DFT results

Within r2SCAN+rVV10, rhodium(001)/Al-terminated lithium aluminate (101) is found to have a spacing of 1.93 Å.
Within r2SCAN+rVV10, cubic lanthanum oxide (110) on CuBSe₂(101) is found to have a work of separation of 1.48 J/m², a shortest distance across of 1.31 Å and an interface dipole of -2.80 eV.
Within r2SCAN+rVV10 with HSE06 band edges, a film of c-BN(100) on cobalt aluminate (100) is found to have a valence offset (film less substrate) of 0.469 eV and a conduction offset (film less substrate) of 1.17 eV.
Within r2SCAN+rVV10, iron(110)/magnesium carbonate (101̄4) (remark: this method failed a lab check: a work of adhesion's change between two substrates) is found to have a work of separation of 0.660 J/m², a work of adhesion (at most twice the metal's surface energy) of 0.658 J/m² and a contact angle of 140 degrees.